With PET-OMat-S (machine-learned potential), we obtain for BaNi2Ga (P63/mmc) a volume of 21.3 Å³ per atom.
Calculations on Ni9Pt2Co (#123) with DFT-PBEsol yield a net moment of 0.67 μB per atom.
With MACE-MPA-0 (machine-learned potential), we obtain for BiGaCo2Nb2 (#122) a shear modulus (Hill average) of 72.37 GPa, a Young's modulus (Hill average) of 190.6 GPa, an elastic constant C11 of 272.0 GPa, an elastic constant C12 of 120.0 GPa, an elastic constant C13 of 122.0 GPa and an elastic constant C33 of 288.7 GPa.
Calculations on sphalerite (zinc monosulfide) with evGW@r2SCAN yield a calculated smallest direct gap of 3.965 eV. Experiment gives it a band gap of 3.6 eV (sphalerite, at Γ).
With DFT-r2SCAN, we obtain for Pd2ZrBaSb2 (#164) (+3% (0001) biaxial strain) a strain normal to the (0001) plane of -2.607 %.
With DFT-PBEsol, we obtain for V5Se4 (#87) (+1.5% (001) biaxial strain) a calculated band gap of 0.00 eV.
Calculations on C6NH6Br3 (#11) with r2SCAN+D3(BJ) (remark: doubtful) yield a mean electron mass of 2.37 electron masses.
With HSE06+BSE, we obtain for NbCsN2 (#227) a median energy of the optical transitions of 3.868 eV.
Calculations on NpSi3 (#123) (+2.4% (001) biaxial strain) with DFT-HSE06 yield a volume of 17.3 Å³ per atom.
Calculations on Ba2TiOS3 (Immm) with DFT-r2SCAN yield a calculated band gap of 1.10 eV.
With GW (G0W0 from PBE), we obtain for rocksalt rubidium fluoride (#225) (-1% [001] uniaxial strain) a calculated smallest direct gap of 9.193 eV. In the lab, unstrained RbF (NaCl structure, Fm-3m) shows a band gap of 10.3 eV.
With DFT-r2SCAN, we obtain for MgGa2HfN4 (P2/m) (on the lattice of MgSc2HfN4) a median energy of the optical transitions of 6.065 eV.